Computed values

1. trigonal Al2NP (P3m1): PET-OMAD-S (machine-learned potential) shear modulus (Hill average) 45.11 GPa, Young's modulus (Hill average) 119.6 GPa, elastic constant C11 166.2 GPa, elastic constant C12 78.71 GPa, elastic constant C13 79.15 GPa, elastic constant C33 232.5 GPa
2. tetragonal ordered HfW0.5Mo0.5N2 (P4mm): r²SCAN density of states within about 0.2 eV of the Fermi level 0.536 states/eV per atom